compound  space group  case  functional  remark  result
VPt4 (110) surface  I4/m  t_film = 8.7 Å  rMS-RPBEl  doubtful: it includes the strain energy of another functional's geometry  surface energy 2.32 J/m²
16H polytype of CdI2  P6_3mc  free-standing 2D crystal, 3-layer  r2SCAN+D3(BJ)  -  ionization energy 6.62 eV
CaBi2O4  R-3m  sheet, 1 layer  HSE06 hybrid DFT  -  electron affinity 1.13 eV
TaW2Mo4  I4mm  (110) surface, 11.1 Å film  EAM (force field)  -  surface energy 2.25 J/m²